Compound  Symmetry  Case  Method  Remark  Result
PbSi5Ge6  P3m1  -  BEEF-vdW  -  density of states within about 0.4 eV of the Fermi level 0.173 states/eV per atom
Li2InNiF8  Cmmm  9 GPa  HSE12  -  largest spin moment on one atom 0.900 μB
Y2FeC  Immm  biaxial ε∥ = +1%, (001) plane  LDA  -  magnetic moment 0.15 μB per atom
SnSiO4  P312  ordered P312 structure with 12% unlike-atom pairs  MACE-MPA-0+D3(BJ) (machine-learned potential)  -  energy relative to the P63 order 6.731 meV/atom
Sn4GeSi3  Cm  -  GGA-PBEsol  -  density of states within about 0.2 eV of the Fermi level 0.061 states/eV per atom
C2H2Cl4  P21/c  -  r2SCAN+rVV10  doubtful  electron effective mass 7.91 electron masses
Ba2LaCoO6  Fm-3m  -  PBEsol+DMFT  -  largest lasting moment of a d shell in the paramagnet 1.947 μB; largest instantaneous moment of a d shell 2.310 μB
InSH  Pm  -  LDA  -  volume 20.6 Å³ per atom
Na2HgBr4  Cmmm  -  GGA-PBEsol  -  volume 29.3 Å³ per atom
Pd2CuIn  P4/mmm  +2% biaxial strain in the (110) plane, other dimensions held  GGA-PBEsol  doubtful  mean Fermi velocity 5.803 10⁵ m/s
Fe6CoNi5  P2/m  -  EAM (force field)  without LO-TO splitting  highest zone-center phonon 297 cm⁻¹
ScHfN  P-6m2  at 7.5 GPa  LAK  -  density of states within about 0.2 eV of the Fermi level 0.328 states/eV per atom